Computed values

When a full inhibitor layer of ethanethiol (bound by EtSH + OH* → C2H5S* + H2O) on amorphous Al2O3 with 7.2 OH per nm² (1.11 nm² cell, 4.5 molecules per nm²) is calculated with r2SCAN+rVV10 (remark: this method missed its lab check on layers' densities and losses; one patch of a glass that a learned potential made; the full layer is unfavourable at 200 °C and 100 Pa; the slab has a lower form), the average reaction energy per molecule is 0.22 eV and the reaction energy of putting back the most weakly held molecule is 0.13 eV.
When Pb on Ta's site at the top of the slip by 1/2[1-11] on (110) in Ta (Im-3m) is calculated with r²SCAN, the Q_Bader(Pb), site nearest the fault plane is -0.90 e, the nearest-neighbor distance of Pb on the site nearest the fault plane is 2.932 Å, the Bader charge on Pb in the bulk-like region far from the fault is -0.90 e, the distance between Pb and its closest neighboring atom, far from the fault is 2.965 Å and the relaxation volume far from the fault is 5.3 Å3.